We ran DFT (r2SCAN) on a neutral cobalt vacancy in a sheet of CoFCl (36-atom cell) (remark: doubtful: it relaxed to a cell whose proportions differ from the given one's by over 8%) and found that its computed widest band gap in the vicinity of the Fermi level is 1.182 eV and its computed HOMO-LUMO gap is 0.018 eV.
We ran DFT (r2SCAN) on a neutral aluminum-on-molybdenum antisite defect in ordered W$_{1.5}$Mo$_{1.5}$Al in R32 (32-atom cell) and found that its average nearest-neighbor outward relaxation at the defect site is -0.001 Å and its maximum host-atom displacement is 0.027 Å.
When the (100) face of BaCaSi in Pnma (8.4 Å film) is calculated with hybrid DFT (HSE06), the computed electronic band gap is 0.00 eV.
We ran r2SCAN+D3(BJ) on HfZr2Pt2Se10 in C2/m and found that its enthalpy of formation is -1.09 eV atom⁻¹.
We ran TASK on Se substituting for Cl in Na2CoF2Cl2 in C2/m (1 in 8) and found that its cell spin magnetic moment is 13 μ_B and its largest single-site spin moment (m$_{max}$) is 2.826 μ_B.
We ran HSE12s on nickel on the rhodium site in CsCl-type RhIn in Pm$\bar{3}$m (6.25% Ni) and found that its density of states N(E) averaged over approximately E$_{F}$ ± 0.4 eV is 0.408 states/eV per atom.
We ran vdW-DF on the (010) face of AuAgBiSe$_{3}$ in P2$_{1}$/m (6.1 Å film) and found that its density of states N(E) averaged over approximately E$_{F}$ ± 0.2 eV is 0.194 states/eV per atom.
We ran DFT (r2SCAN) on a neutral arsenic vacancy (site 5 of 6) in In$_{2}$BAs$_{3}$ in P3m1 (48-atom cell, from the pure elements) and found that its defect formation enthalpy ΔH$_{f}$ is 1.98 eV.